DFT results

PBE0-D3(BJ) predicts that the gas-phase reaction Zn(NEt2)2 + NH3 → Zn(NH2)(NEt2) + HNEt2 (remark: not checked against measurements) has a reaction enthalpy at 298 K of 3.8 kJ/mol and a reaction entropy at 298 K and 1 bar of 43 J/(mol K).

CCSD(T)//ωB97X-D3(BJ) gives the gas-phase dissociative electron attachment e⁻ + PCl2(NHMe) → PCl(NHMe) + Cl⁻ (remark: not checked against measurements) a thermochemical threshold energy at 0 K of -0.03 eV.

CCSD(T)//ωB97X-D3(BJ) gives the gas-phase dissociative electron attachment e⁻ + TiF(NMe2) → TiF⁻ + NMe2 (remark: not checked against measurements) a thermochemical threshold energy at 0 K of 2.71 eV.

r2SCAN meta-GGA predicts that an O atom (bonded to 3 In and 1 Zn at 1.96 to 2.56 Å) in amorphous In-Zn mixed oxide with a molar In-to-Zn ratio of 2:1 (pristine, quenched model 2) (remark: such values missed their lab check; a learned potential made the glass) has a quadrupole coupling C_Q of ¹⁷O of 2.27 MHz and a field-gradient asymmetry η of 0.44.

r2SCAN + Boltzmann transport with a constant relaxation time gives orthorhombic LaNiGa2 [No. 65] (r²SCAN geometry, a < c < b setting) (remark: this method missed its lab check on Hall coefficients for a constant mean free path; so anisotropic that a polycrystal's value can lie far from the mean) an ordinary weak-field Hall coefficient at 295 K (negative if electron-like) (field along a) of -0.362 ×10⁻¹⁰ m³/C, an ordinary weak-field Hall coefficient at 295 K (negative if electron-like) (field along b) of 0.970 ×10⁻¹⁰ m³/C, an ordinary weak-field Hall coefficient at 295 K (negative if electron-like) (field along c) of 5.41 ×10⁻¹⁰ m³/C and an ordinary weak-field Hall coefficient at 295 K (negative if electron-like) (averaged over directions) of 2.01 ×10⁻¹⁰ m³/C.

binary-encounter-Bethe (BEB) theory on Hartree-Fock orbitals with an ωB97M-V threshold predicts that gaseous SnF2 (name: tin difluoride) has a peak total electron-impact ionization cross section of 5.15 Å².

DD-RSH-CAM predicts that platinum replacing gallium in monoclinic gallium oxide (4i Wyckoff site, 6 O neighbours, mean distance 2.00 Å) (remark: a lower state may be missing) has a zero phonon line (hole capture at charge 0) of 4.37 eV, a relaxation energy (hole capture at charge 0) of 1.69 eV, a mean phonon energy (hole capture at charge 0) of 59 meV, a lower bound on the Huang Rhys factor (hole capture at charge 0) of 28.5, a classical barrier to nonradiative capture (hole capture at charge 0) of 1.06 eV and an emission peak if radiative (hole capture at charge 0) of 2.68 eV.

G0W0 from r2SCAN + r2SCAN relaxation energies predicts that an interstitial phosphorus atom in tetragonal hafnium silicate [No. 141] (remark: a lower state may be missing; an unsure finite-size correction; the host's gap may be too narrow; not converged with the cell's size; not checked against measurements) has a transition level above valence band (+5/+3) of 2.96 eV and a transition level above valence band (+3/+1) of 4.22 eV.

RPBE + transition-state theory with a kT/h prefactor gives an N-Si2Ga dangling bond near the polar GaN/Si3N4 interfaces (1.3 Å into the amorphous Si3N4 from interface 1, the Ga face, (0001), of GaN against Si3N4, total charge 0, reaction: N-H + H′2 → N-H′ + HH′) (remark: one path at one site in one model; an end point may not be fully relaxed; more than one step, with one saddle converged; not checked against measurements) a log10 of the zero-point-corrected forward rate per second (at 125 °C) of -1.0 and a log10 of the zero-point-corrected forward rate per second (at 400 °C) of 4.9.

r2SCAN meta-GGA predicts that an O atom (bonded to 2 In and 2 Zn; 3.76 Å from the defect) at interstitial H (charge +1; as a hydroxyl; nearest metals Zn at 2.5 Å, Zn at 2.6 Å, Zn at 2.6 Å, In at 2.7 Å and In at 3.2 Å) in low-density amorphous structure of InGaZnO4 at 5.24 grams per cubic centimetre (remark: such values missed their lab check; a learned potential made the glass; includes a lasting rearrangement of the glass) has a quadrupole coupling C_Q of ¹⁷O of 2.61 MHz and a field-gradient asymmetry η of 0.25.

r2SCAN+rVV10 predicts that the reaction PhPO3H2 → C6H6O3P* + H* (by O-H scission; PhPO3H2 = phenylphosphonic acid) on bare (110) face of tungsten (1.13 nm² surface unit cell) (remark: not checked against measurements) has a reaction energy (from the separated reactants to the adsorbed products, with the surface annealed) of -6.34 eV.

transition-state theory on HSE06-D3(BJ)//r2SCAN+rVV10 gives the reaction N-H* + SiH3(NSi2H6) → N-SiH2(NSi2H6)* + H2 (first ligand exchange) on β-Si3N4(0001) with 6.0 surface NH2 and 6.0 surface NH species per square nanometre (surface cell area 1.50 nm²) (remark: r2SCAN+rVV10 missed its lab check on barriers) a log10 of the rate constant of crossing the barrier in s⁻¹ (from the adsorbed state, 300 °C) of 2.2 and a log10 of the rate constant of crossing the barrier in s⁻¹ (from the adsorbed state, 400 °C) of 3.4.

ωB97M(2)//PBE0-D3(BJ) predicts that the gas-phase reaction SbH2(NHMe) → SbH3 + HN=CH2 (remark: not checked against measurements) has a reaction enthalpy at 298 K of 87.7 kJ/mol.

r2SCAN+rVV10 predicts that the reaction Br(g) → Br(surface) on Br adsorbed on clean Si(100)-p(2×2) with tilted dimers, 10.2 atoms/nm² (surface unit cell of 1.18 nm²) (remark: this method missed its lab check on metals; a rebuilt layer, which a real surface needn't reach) has a mean reaction energy (from zero up to this coverage) of -3.09 eV.

r2SCAN meta-GGA gives Pca2₁ ZrO2 with 3.12% Sc on cation sites and 1.56% F on anion sites (zero external stress, random alloy modelled by one Zr31ScO63F SQS) (remark: not checked against measurements) a mean optical permittivity of 4.99.

ωB97X-D3(BJ) gives gaseous SiH (name: silylidyne radical) a Si-H distance of 1.526 Å.

HSE06-D3(BJ)//r2SCAN+rVV10 with a ωB97M-V cluster correction predicts that the etch step (*GeF)(*Si)2SiF + HF(g) → (*Si)2SiF2 + *GeHF (HF breaking the Si-Ge dimer bond) on (100)-oriented Si0.5Ge0.5 with a 2×1 surface whose dimer atoms each carry one F (reactant geometry at Si: r(Si–F) = 1.60, r(Si–Si) = 2.35 and 2.36, r(Si–Ge) = 2.47 Å, scissile bond 2.47 Å, A_cell = 1.22 nm²) (remark: not checked against measurements; one random arrangement of the alloy) has an adsorption energy before reaction (negative if bound) of -0.41 eV and a reaction energy (from the separated reactants to the product) of -1.75 eV.

B3LYP-D4/C-PCM with 12 explicit outer waters predicts that [Ga(C10H12N2O8)]⁻ dissolved in water (octahedral, singlet, ligand bound by 2 amine N and 4 carboxyl O; ligand, in any protonation state: ethylenediaminetetraacetate) (remark: a structure keeps a stray imaginary mode) has a mean bond length from Ga to the ligand's carboxyl O of 1.975 Å, a mean bond length from Ga to the ligand's amine N of 2.130 Å, a number of hydrogen bonds donated to the outer waters of 0.00 and a number of hydrogen bonds accepted from the outer waters of 8.

r2SCAN-D4/SMD//B3LYP-D4 gives the aqueous-phase attack of the OH⁻ ion that cleaves the Si–N bond of Si(OH)3-NH2 (a cluster representing silicon nitride) (no further explicit waters, etchant at 1 mol/L, associative path) (remark: this method missed its lab check; with so few waters the separated reactants lie too high, so the etchant seems too reactive) a Gibbs energy of the reactant complex relative to the separated reactants (25 °C) of -51.1 kJ/mol, a Gibbs energy of the first transition state relative to the separated reactants (Si-O forms, 25 °C) of 32.6 kJ/mol, a Gibbs energy of the intermediate relative to the separated reactants (adduct, 25 °C) of -23.9 kJ/mol and a Gibbs energy of the product complex relative to the separated reactants (25 °C) of -90.2 kJ/mol.

optB88-vdW//rev-vdW-DF2 predicts that cyclopentadiene adsorbed on Ni/Si-terminated NiSi(111) (remark: the same calculation in rev-vdW-DF2 missed its lab check) has an adsorption energy (negative if bound) of -1.89 eV and a formation energy (against CH4(g) and H2(g)) of 4.08 eV.

PBEsol + Landauer transport gives the MnP-type NiSi(010) / 7 atomic planes of N-terminated rock-salt TiN(111) / bcc W(110) junction (ordered bottom → top, 4:15:16 lateral supercell, strained ≤4.1%, close-packed directions in parallel) (remark: the same calculation in r2SCAN missed its lab check on sharp joins of pure metals; an idealized interface; may not be converged; a lower structure may exist) a specific resistance of 6.67 fΩ m², a mean electron reflection probability (incident from the lower NiSi) of 78.9 %, a mean electron reflection probability (incident from the upper W) of 86.2 % and a Landauer conductance per area of 0.1237 ×10¹⁵ S/m².

r2SCAN meta-GGA gives ZrO2 in the antipolar Pbca structure, dual-substituted on the cation sublattice with 6.25% Al and 6.25% Ta (zero external stress, random alloy modelled by one Zr28Al2Ta2O64 SQS) (remark: not checked against measurements) an energy relative to the polar Pca21 phase of 14.4 meV per formula unit.

r2SCAN+rVV10 predicts that one He atom in amorphous Al2O3 (at one cell's bottleneck, in a ring of 6 Al and 6 O atoms, centred 1.7 Å from the nearest atom of the undisturbed glass, closest contact He to O 2.06 Å, at the transition state) (remark: a learned potential made the glass) has a harmonic wavenumber of the guest with the glass held still (highest mode) of 740 cm-1 and a harmonic wavenumber of the guest with the glass held still (2nd highest mode) of 520 cm-1.

ωB97M-V/SMD//B3LYP-D4 gives Si-Si bond oxidation by peracetic acid in water (Si cluster model Si(SiH3)2F-SiH3) (reactants plus 3 explicit H2O, etchant conc. 1 M, multistep oxidative route) (remark: this method missed its lab check) a Gibbs energy barrier at 25 °C (largest rise from the reactants or any minimum reached first) of 79.2 kJ/mol, a log10 of the Eyring rate per bond in s⁻¹ (25 °C, 1 mol/L of etchant) of -1.1 and a log10 of the second-order Eyring rate constant per bond in L mol⁻¹ s⁻¹ (25 °C, dilute limit) of -1.1.